Calculated properties

[HSE06] TiLuN2 (R-3m), in the YTiN2 lattice: lowest zone-centre optic mode frequency (negative when imaginary) = 149.9 1/cm
[PET-OMAD-S (machine-learned potential)] RuTiNbC (P-6m2): VRH shear modulus G = 71.19 GPa, modulus of elasticity (Hill average) = 193.2 GPa, C11 = 366.4 GPa, C12 = 140.3 GPa, C13 = 152.2 GPa, C33 = 413.4 GPa